- rutile GeO2 (#136), germanium-site barium: HSE06 emission width at 300 K (hole capture at charge -2) 0.60 eV
- ordered Mg0.25Zn0.75Se (#215), zinc-site gold, ordered alloy: DD-RSH-CAM (remark: a lower state may be missing; this method missed its lab check on levels) emission width at 300 K (electron capture at charge 0) 0.29 eV